Computed values

* monoclinic NaLiTi2O4 (No. 12), (010) slab, 7.3 Å slab: GGA-PBEsol density of states N(E) averaged over approximately EF ± 0.2 eV 0.302 states/eV per atom
* gamma-Si2GeN4: GGA-PBEsol ρ 4.988 g cm⁻³, average nearest-neighbor distance ⟨dNN⟩ 1.872 Å, lattice constant a 7.896 Å, average distance from Si to its 4 nearest neighbors 1.888 Å, average distance from Ge to its 4 nearest neighbors 1.866 Å
* cubic Mo4GaSe8, (001) slab, 15.2 Å slab: r²SCAN net spin moment 0.07 μB per atom
* orthorhombic ordered In0.75Al0.25P (No. 25): GGA-PBE mean atomic volume 24.9 Å³ per atom